DFT results

LaNi2RhGa4 (space group R-3m) by r2SCAN meta-GGA → stiffness matrix element C11 210 GPa, stiffness matrix element C12 83.1 GPa, stiffness matrix element C13 68.6 GPa, stiffness matrix element C33 156 GPa, stiffness matrix element C44 58.6 GPa, stiffness matrix element C14 -31.9 GPa
BaSrAsH (space group P63mc) by r²SCAN+rVV10 → E_hull 74 meV per atom, cohesive energy 3.45 eV atom⁻¹, density 4.18 g/cc
Pt6PdFe (space group P4/mmm) by r2SCAN meta-GGA → DOS at EF with SOC 0.94 per eV per atom
Sn5Fe2La4 (space group P-1) by r2SCAN meta-GGA → Vzz at the Fe nucleus -4.10 ×10²¹ V/m², EFG asymmetry parameter η at the Fe site 0.44
BiFeO5As (space group P-1) by r²SCAN+U → Curie–Weiss temperature -13 K
SnMg15 (space group P-6m2) by r2SCAN meta-GGA → V/N 22.6 A^3/atom
Ga3Ta4Y2N3 (space group C2/c) by r2SCAN meta-GGA → number of 4p electrons per gallium atom in filled states 2.3, centroid of the occupied Ga 4p PDOS (EF = 0) -3.46 eV, number of 2p electrons per nitrogen atom in filled states 4.0, centroid of the occupied N 2p PDOS (EF = 0) -6.20 eV
SrFrSb (space group P4/nmm) by r²SCAN+rVV10 → calculated electronic band gap 1.46 eV
Zn6AgCu (space group Pmm2) by r2SCAN meta-GGA → ρλ figure of merit along the worst transport axis 11.0 ×10⁻¹⁶ Ω m²
AlAgSc3 (space group Cmcm) by r2SCAN meta-GGA → V/N 21.0 A^3/atom
MgPd5 (space group Cmmm) by r2SCAN meta-GGA → real part of the dielectric constant at a wavelength of 633 nm -12, imaginary relative permittivity (2nk) at 633 nm 18
FeN (space group F-43m) by r2SCAN meta-GGA (remark: With all its spins parallel, the crystal lies 261 meV per spin above this order in r2SCAN, which is far less than in the model. So its spins don't follow the model, and none of these values can be relied on) → Curie–Weiss temperature -3610 K